DFT results

ZrAlPb₂ [Pmma, #51] / DFT-LDA / calculated energy gap 0.00 eV
TaNbP2 [Imm2], +1.6% biaxial strain in the (001) plane, other dimensions held / SevenNet-l3i5 (machine-learned potential) / ΔE vs. the undeformed cell 12.98 meV/atom / mean in-plane stress (negative in compression) 7.861 GPa
Au₃Mg [Pm3̄m, #221] / PET-OMat-S (machine-learned potential) / compression modulus 111 GPa
rock-salt ScSe [Fm3̄m, #225], +1.6% [111] uniaxial strain / DFT (PBE) (remark: without LO-TO splitting) / highest-frequency Γ mode without LO–TO splitting 226 cm⁻¹
CoCu₃ [Cmmm, #65], +3% [100] uniaxial strain / DFT (PBEsol) / lattice parameter along the a axis 5.205 angstrom / lattice constant b 7.037 angstrom / lattice parameter c 2.458 angstrom / D_calc 9.206 g/cm³ / average nearest-neighbor distance ⟨d_NN⟩ 2.458 angstrom / shortest bond length from Cu to its first coordination sphere 2.458 angstrom
AlSb [I4̄m2, #119] / DFT (PBE) / DOS near E_F (about ±0.2 eV) 0.390 states/eV per atom / avg. Fermi velocity v_F 11.36 10⁵ m/s
Ga3AlP4 [Amm2], +2% biaxial strain in the (001) plane / PBEsol+D3 / hole effective mass (harmonic mean over directions) 0.215 m_e
Cu₂SeBr₂ [Pmmm, #47], at 4 GPa / DFT-LDA (remark: doubtful: it relaxed to a cell whose proportions differ from the given one's by over 8%) / DOS near E_F (about ±0.2 eV) 0.696 states/eV per atom